Formula  Case  Functional  Remark  Result
amorphous In-Zn oxide (In:Zn = 5:1)  O atom (bonded to 3 In at 2.05 to 2.06 Å), defect-free, quenched sample 5  r2SCAN  such values missed their lab check; a learned potential made the glass  C_Q(¹⁷O) 5.30 MHz; EFG asymmetry parameter η 0.17
amorphous In-Ga-Zn oxide (In:Ga:Zn = 2:1:3)  O atom (bonded to 2 In and 1 Ga at 1.91 to 2.41 Å), defect-free, quenched sample 5  HSE06 on r2SCAN geometries  such values missed their lab check; a learned potential made the glass  C_Q(¹⁷O) 6.04 MHz
amorphous indium gallium zinc oxide with an atomic ratio of In:Ga:Zn = 1:2:1  O atom (bonded to 1 In, 2 Ga and 1 Zn; 2.70 Å from the defect) at an O vacancy holding two H (charge 0; as two H on metals; the missing O was bonded to 2 In, 1 Ga and 1 Zn; nearest metals Zn at 2.1 Å, In at 2.2 Å, Ga at 2.3 Å, In at 2.4 Å and In at 3.3 Å)  LAK on r2SCAN geometries  such values missed their lab check; a learned potential made the glass  C_Q(¹⁷O) -2.60 MHz
amorphous In-Ga oxide (In:Ga = 2:1)  O atom (bonded to 4 In at 2.20 to 2.23 Å), defect-free, quenched sample 6  r2SCAN  such values missed their lab check; a learned potential made the glass; the sign means little, as η is near 1  C_Q(¹⁷O) 3.30 MHz; EFG asymmetry parameter η 0.97
amorphous Ga-Zn oxide (Ga:Zn = 1:1)  O atom (bonded to 1 Ga and 2 Zn at 1.80 to 1.95 Å), defect-free, quenched sample 4  HSE06 on r2SCAN geometries  such values missed their lab check; a learned potential made the glass  C_Q(¹⁷O) 5.48 MHz
amorphous In-Ga oxide (In:Ga = 1:2)  O atom (bonded to 1 In and 2 Ga at 1.83 to 2.12 Å), defect-free, quenched sample 5  HSE06 on r2SCAN geometries  such values missed their lab check; a learned potential made the glass  C_Q(¹⁷O) 4.49 MHz
amorphous InGaZnO4 quenched at 3 K/ps  O atom (bonded to 1 In, 1 Ga and 1 Zn; 2.36 Å from the defect) at interstitial H (charge -1; as H on metal; nearest metals Zn at 1.6 Å, Ga at 1.7 Å, Zn at 3.0 Å, Ga at 3.2 Å and In at 3.3 Å)  LAK on r2SCAN geometries  such values missed their lab check; a learned potential made the glass; usually not the lowest form at this charge  C_Q(¹⁷O) 3.44 MHz
amorphous In-Ga-Zn oxide (In:Ga:Zn = 2:3:1)  O atom (bonded to 1 In, 1 Ga and 1 Zn; 3.60 Å from the defect) at an O vacancy (charge 0; the missing O was bonded to 1 In and 2 Ga; nearest metals Ga at 1.7 Å, Ga at 1.8 Å, In at 2.6 Å, In at 3.2 Å and Zn at 3.5 Å)  HSE06 on r2SCAN geometries  such values missed their lab check; a learned potential made the glass  C_Q(¹⁷O) 4.94 MHz